Crystal  Symmetry  Method  Remark  Calculated band gap [eV]
orthorhombic LaYbO3  Pnma, no. 62  r2SCAN+rVV10  this method missed its lab check; 4f levels left out  5.09